Computed values

ordered Sn₀.₅Si₂.₅C (P4̄2m)
functional: DFT-r2SCAN
volume: 15.4 Å³/atom